Computed values

Crystal, Space group, System, Functional, Remark, Result
hexagonal GaAlNP, P-6m2, -, revTPSS, -, volume 15.3 Å³/atom
monoclinic HfSnO4, P2_1/c, -, DFT (PBEsol), -, shortest distance from Sn to another atom 2.058 Å
YScAlN3, I4mm, -, DFT (PBEsol), without LO-TO splitting, highest zone-center phonon 751 cm-1
trigonal strontium cerate (SrCeO3), P3m1, biaxially strained by -2% in the (0001) plane, DFT (PBE), without LO-TO splitting, highest zone-center phonon 497 cm-1
tetragonal Ga3P2Sb, I-4m2, -, DFT (PBE), -, volume 23.9 Å³/atom
monoclinic NaAg4Br5, C2/m, biaxially strained by +1.6% in the (001) plane, DFT (PBE), -, electron effective mass 0.22 m_e
orthorhombic Cu4In3Sn, Pmm2, -1.2% uniaxial deformation along [001], MACE-MPA-0 (machine-learned potential), -, "energy relative to the unstrained cell 0.557 meV/atom; uniaxial stress, positive in tension -0.818 GPa"
trigonal ZrSn3S4Se4, P3m1, biaxially strained by -1.2% in the (0001) plane, PBE+D3(BJ), -, "energy relative to the unstrained cell 3.273 meV/atom; mean in-plane stress, positive in tension -1.721 GPa"